Computed values

(110) MgCdSSe surface (No. 31), 10.8 Å film
functional: DFT-HSE06
average distance from each atom to its closest neighbor: 2.464 Å
slab thickness d between the centres of the outermost atoms: 9.113 Å
shortest interatomic distance d<sub>min</sub>: 2.328 Å